| Compound | Space group | Case | Functional | Remark | Result |
|---|---|---|---|---|---|
| BaS<sub>8</sub>Ti<sub>4</sub> | R-3m | - | r2SCAN | - | density of states N(E) averaged over approximately E<sub>F</sub> ± 0.4 eV 0.534 states/eV per atom |
| Rb2GeBr2I2 | I4/mmm | - | TM | doubtful: it includes the strain energy of another functional's geometry | formation energy -1.34 eV atom⁻¹ |
| PtSi<sub>2</sub>Ti (100) surface | Pmn2<sub>1</sub> | slab thickness = 8.0 Å | r²SCAN+SOC | - | work function φ 4.42 eV |
| CaLa4Au5 | - | (110) film, about 10 Å thick ({110} on the underlying cubic axes), with Y for the outermost Ca | vdW-DF3-opt2 | - | density of states N(E) averaged over approximately E<sub>F</sub> ± 0.2 eV 0.891 states/eV per atom |
| L21 AlNbRu<sub>2</sub> | - | Li<sub>Nb</sub>, 1 out of 8 | r2SCAN | - | a-axis length 6.129 Å; average distance from the dopant site to its 8 nearest neighbors 2.661 Å; volume change per atom -1.222 % |
| D0a AlCu<sub>3</sub> | - | Ag<sub>Cu</sub> (site 2 of 2), 1 out of 24 | r2SCAN | - | density of states N(E) averaged over approximately E<sub>F</sub> ± 0.4 eV 0.293 states/eV per atom |
| RuCo2CuAl4 | I4/mmm | (100) surface, 9.8 Å film | HSE06 | - | density of states N(E) averaged over approximately E<sub>F</sub> ± 0.2 eV 0.218 states/eV per atom; spin polarization near the Fermi level 0.41 %; maximum site-projected spin moment 1.649 Bohr magnetons |
| Br<sub>4</sub>CdMn | R-3m | V<sub>Br</sub><sup>0</sup> (next to 3 Cd), 24-atom simulation cell | PBEsol+DMFT | - | largest lasting magnetic moment of any d shell in the paramagnetic regime 4.878 Bohr magnetons; largest equal-time local magnetic moment of any d shell 4.890 Bohr magnetons |
| Ge<sub>3</sub>N<sub>4</sub>O<sub>3</sub>Y<sub>2</sub> | P-42<sub>1</sub>m | - | PBEsol | - | volume per atom 12.9 Å^3/atom |
| Cu<sub>2</sub>SSeTeZr | P-1 | Bi<sub>Te</sub>, 1 out of 4 | r2SCAN | - | a-axis length 3.914 Å; unit-cell parameter b 7.235 Å; cell length c 10.09 Å; average distance from the dopant site to its 3 nearest neighbors 2.683 Å; volume change per atom 0.189 % |
| CN<sub>4</sub>Ta<sub>3</sub>V<sub>2</sub> | P-6m2 | v<sub>C</sub><sup>0</sup>, 40-atom simulation cell | r2SCAN | - | mean radial shift ⟨Δr⟩ of the defect's first neighbours (negative if inward) 0.070 Å; largest atomic shift in the host crystal 0.084 Å |
| Ti3Ag3S8 | R-3m | - | GAM | - | density of states N(E) averaged over approximately E<sub>F</sub> ± 0.4 eV 0.351 states/eV per atom |
| AsSi<sub>2</sub>Zr<sub>5</sub> | Fmmm | Nb<sub>Zr</sub> (4-fold site), 1 out of 20 | r2SCAN | - | a-axis length 9.787 Å; unit-cell parameter b 9.793 Å; cell length c 12.69 Å; average distance from the dopant site to its 4 nearest neighbors 2.691 Å; volume change per atom -0.645 % |
| stannite Cu<sub>2</sub>GeHgS<sub>4</sub> | - | Pb<sub>Hg</sub>, 1 out of 4 | r2SCAN | - | energy of substitution 0.00 eV |
| Li<sub>2</sub>Na<sub>2</sub>NpO<sub>5</sub> (010) surface | Cm | slab thickness = 4.5 Å | r2SCAN | - | maximum site-projected spin moment 1.238 Bohr magnetons |
| Cs<sub>2</sub>H<sub>2</sub>Pd (001) surface | Pnnm | slab thickness = 13.6 Å | optB88-vdW | doubtful: it includes the strain energy of another functional's geometry | surface formation energy 0.30 J/m2 |
| Bi<sub>2</sub>GeSnTe<sub>5</sub> | R3m | Cl<sub>Te</sub> (next to 6 Bi), 1 out of 20 | SCAN | doubtful: it includes the strain energy of another functional's geometry | energy of substitution -0.58 eV |
| Ir2CoNiAl4 | P4/mmm | neutral Al-on-Ni antisite, 32-atom cell | HSE06 | - | density of states N(E) averaged over approximately E<sub>F</sub> ± 0.4 eV 0.213 states/eV per atom; spin polarization near the Fermi level 32.05 %; total magnetic moment per cell 4.197 Bohr magnetons; maximum site-projected spin moment 1.431 Bohr magnetons |
| ZrSe2I2 | C2/m | - | rVV10 | without LO-TO splitting | highest-frequency Γ mode without LO–TO splitting 292 cm-1 |
| AlCuNiZr | P-6m2 | - | optPBE-vdW | doubtful: it includes the strain energy of another functional's geometry | formation energy -0.49 eV atom⁻¹ |
| BaRh<sub>2</sub>Zn | R3m | Rh<sub>Zn</sub><sup>0</sup>, 32-atom simulation cell | HSE06 | - | density of states N(E) averaged over approximately E<sub>F</sub> ± 0.4 eV 0.538 states/eV per atom |
| anti-CdI2-type tantalum hemicarbide | - | Gd<sub>Ta</sub>, 1 out of 18 | PBEsol+SOC | - | density of states N(E) averaged over approximately E<sub>F</sub> ± 0.4 eV 0.398 states/eV per atom; total magnetic moment per cell 7.244 Bohr magnetons; maximum site-projected spin moment 6.759 Bohr magnetons; highest atom-resolved orbital moment m<sub>L</sub> in absolute value 0.004 Bohr magnetons |
| Cd<sub>2</sub>Mg<sub>2</sub>S<sub>3</sub>Se (010) surface | Cm | slab thickness = 10.3 Å | PET-OMat-S (machine-learned potential) | - | surface formation energy 0.38 J/m2 |
| CGe<sub>2</sub>Mo<sub>2</sub>Y<sub>2</sub> (100) surface | C2/m | slab thickness = 9.2 Å | r2SCAN | - | avg. NN distance r<sub>NN</sub> 2.287 Å; height difference between the highest and lowest nuclei in the film 8.008 Å; separation of the closest pair of atoms 1.853 Å |
| B20 AlPt | - | In<sub>Pt</sub>, 1 out of 16 | PBEsol | - | energy of substitution 2.82 eV |
| tetragonal zirconia | - | Ni<sub>Zr</sub>, 1 out of 8 | PBEsol | doubtful | total magnetic moment per cell 4 Bohr magnetons; maximum site-projected spin moment 1.981 Bohr magnetons |
| Co<sub>3</sub>O<sub>6</sub>Rb (010) surface | C2/m | slab thickness = 8.4 Å | r2SCAN | - | electron affinity (EA) 5.41 eV |
| AgAu<sub>2</sub>Sn | P4/mmm | Pt<sub>Ag</sub>, 1 out of 8 | MACE-MPA-0 (machine-learned potential) | - | energy of substitution -0.09 eV |
| Li<sub>2</sub>RaSe<sub>4</sub>Sn | I-42m | - | PET-MAD-S 1.6 (machine-learned potential) | - | modulus of rigidity (Hill average) 14.32 GPa; Hill-averaged Young's modulus 38.03 GPa; elastic stiffness coefficient c<sub>11</sub> 57.02 GPa; elastic stiffness coefficient c<sub>12</sub> 26.95 GPa; elastic stiffness coefficient c<sub>13</sub> 28.84 GPa; elastic stiffness coefficient c<sub>33</sub> 48.44 GPa |
| Nb4MoCN4 | No. 156 | tantalum-on-niobium substitution (TaNb) (site 2 of 4), 1-in-16 replacement | HSE06 | - | energy of substitution -0.03 eV |
| CsFeF4 | P4/nmm | Rb substituting for Cs (site 2 of 2), 1 in 4 | HSE06 | not the ground state | calculated largest energy gap near the Fermi level 3.692 eV; calculated occupied-unoccupied gap 3.692 eV; total magnetic moment per cell 20 Bohr magnetons; maximum site-projected spin moment 4.373 Bohr magnetons |
| CuIr<sub>5</sub>MoW<sub>5</sub> | Pm | Ta<sub>W</sub> (site 5 of 5), 1 out of 10 | r²SCAN+SOC | doubtful: it includes the strain energy of another functional's geometry | energy of substitution -0.66 eV |